r2SCAN+rVV10 predicts that the reaction Ru(dmbd)(CO)3 → C9H9O3Ru* + H* (by C-H scission, on the surface's metal atoms; Ru(dmbd)(CO)3 = tricarbonyl(2,3-dimethylbutadiene)ruthenium) on Ru(0001), with a quarter layer of O in hcp hollows (2×2) (1.01 nm² cell) has a C-H distance at the transition state (a bond that the reaction breaks) of 1.60 Å and a lower bound on the transition state's imaginary frequency of 1023 cm-1.